Calculated properties

r2SCAN shifted to the HSE06 gap predicts that Ba1 K1 O3 Rh1 [C2/m] has a refractive index at 589 nm (along c) of 1.99, a refractive index at 589 nm (along b) of 2.44 and a refractive index at 589 nm (perpendicular to the bc plane) of 2.53. r2SCAN+rVV10 shifted to the HSE06 gap predicts that KInCl2 [P4/mmm] has a refractive index at 589 nm (across c) of 2.22 and a refractive index at 589 nm (along c) of 2.15. r2SCAN+U+rVV10 shifted to the HSE06 gap predicts that C10H18MnN4O10 [C2/m] has a refractive index at 589 nm (along b) of 1.49, a refractive index at 589 nm (at 21° from c) of 1.79 and a refractive index at 589 nm (at 13° from a) of 1.82. r2SCAN shifted to the HSE06 gap gives LuBiO3 [C2/c] a refractive index at 589 nm (along b) of 2.17, a refractive index at 589 nm (at 20° from c) of 2.22 and a refractive index at 589 nm (at 39° from a) of 2.23. r2SCAN shifted to the HSE06 gap gives H1 O2 Pu1 [P21/m] a refractive index at 589 nm (nearly perpendicular to the ab plane) of 2.02, a refractive index at 589 nm (at 8° from a) of 2.09 and a refractive index at 589 nm (along b) of 2.16. r2SCAN+rVV10 shifted to the HSE06 gap predicts that C15H11NOS2 [P-1] has a refractive index at 589 nm (at 44° from c) of 1.67, a refractive index at 589 nm (at 23° from a) of 2.03 and a refractive index at 589 nm (at 33° from b) of 2.36. r2SCAN shifted to the HSE06 gap predicts that Ac1 Br1 N2 Pu1 [P21/m] has a refractive index at 589 nm (along b) of 3.00, a refractive index at 589 nm (at 51° from a) of 2.28 and a refractive index at 589 nm (at 30° from c) of 2.64. r2SCAN shifted to the HSE06 gap predicts that BaBiF6 [R-3m] has a refractive index at 589 nm (across c) of 1.41 and a refractive index at 589 nm (along c) of 1.08. r2SCAN+rVV10 shifted to the HSE06 gap gives Br1 Hg3 I1 Te2 [C2/m] a refractive index at 589 nm (at 4° from c) of 2.97, a refractive index at 589 nm (along b) of 3.06 and a refractive index at 589 nm (nearly perpendicular to the bc plane) of 3.14. r2SCAN+rVV10 shifted to the HSE06 gap predicts that Al2 Se2 Te2 Zn1 [P1] has a refractive index at 589 nm (at 9° from a) of 2.74, a refractive index at 589 nm (at 37° from b) of 2.76 and a refractive index at 589 nm (at 32° from c) of 2.81. r2SCAN+rVV10 shifted to the HSE06 gap predicts that C30H26Co3O16 [P-1] has a refractive index at 589 nm (at 49° from b) of 1.67, a refractive index at 589 nm (at 5° from a) of 1.81 and a refractive index at 589 nm (at 35° from c) of 1.85. r2SCAN+rVV10 shifted to the HSE06 gap predicts that Bi1 S2 Tl1 [R-3m] has a refractive index at 589 nm (across c) of 4.31 and a refractive index at 589 nm (along c) of 4.56. r2SCAN+U shifted to the HSE06 gap predicts that Ba2 Mn1 O6 Ta1 [I4/mmm] has a refractive index at 589 nm (across c) of 2.24 and a refractive index at 589 nm (along c) of 2.07. r2SCAN+U shifted to the HSE06 gap predicts that F6 Fe1 Fr2 [I4/mmm] has a refractive index at 589 nm (across c) of 1.62 and a refractive index at 589 nm (along c) of 1.67. r2SCAN+rVV10 shifted to the HSE06 gap gives Hg1 Li1 O4 V1 [P-421m] a refractive index at 589 nm (across c) of 2.12 and a refractive index at 589 nm (along c) of 2.04. r2SCAN+rVV10 shifted to the HSE06 gap gives Cl8 Na1 Pu1 Sn2 [P-1] a refractive index at 589 nm (at 22° from a) of 1.84, a refractive index at 589 nm (at 37° from b) of 1.88 and a refractive index at 589 nm (at 33° from c) of 1.90.